DFT results

interstitial F at the metastable form of the coincidence interface of Al3Sc(111) with N-terminated wurtzite AlN(000-1), one solute atom per 1.16 nm², matched at 4:13 surface cells, rotated by 13.9°, AlN strained by 3.2% and 3.2% by r²SCAN (remark: not checked against measurements; an idealized interface, with no sites tried inside the AlN; the clean interface may be only metastable; the conductor would break within itself first; the fracture surfaces are metastable) → interstitial-solute segregation energy to the Al3Sc fracture surface from bulk Al3Sc (negative for favorable segregation) -4.21 eV
F interstitial at the coincidence-lattice interface between Al3Sc(111) and Ru(0001), area per solute 0.87 nm², surface cell ratio 3:13, relative rotation 16.1°, residual Ru strain 2.7% / 2.7% by r²SCAN (remark: not checked against measurements; an idealized interface, with no sites tried inside the Ru; the conductor would break within itself first) → interstitial-solute segregation energy to the Al3Sc fracture surface from bulk Al3Sc (negative for favorable segregation) -2.56 eV